Calculated properties

When NpI3 (Cmcm) is calculated with HISS, the computed band gap is 2.75 eV.
We ran HSE03 on Ba2IrO3 (Immm) and found that its computed band gap is 0.00 eV.
We ran HSE06+D3(BJ) on ZrHf2SeS5 (Cm) and found that its computed band gap is 1.64 eV.
We ran HSE06 hybrid DFT on the (1 0 0) BeZn3S4 surface (I-42m) (7.8-Å-thick slab) and found that its computed band gap is 2.08 eV.
When a slab model of the (001) surface of Fe2Pt (~11 Å thick, outermost Fe replaced by Cu) is calculated with DFT (PBEsol), the computed band gap is 0.00 eV.
We ran r2SCAN meta-GGA on the (0 0 1) Pt4Cu5 surface (I4/mmm) (7.6-Å-thick slab) and found that its computed band gap is 0.00 eV.
When Y6Ag4AlGa (C2/m) is calculated with HISS, the computed band gap is 0.00 eV.
We ran vdW-DF-C09 on the (0 1 0) SrAgAl2Si surface (Imm2) (10.9-Å-thick slab) and found that its computed band gap is 0.00 eV.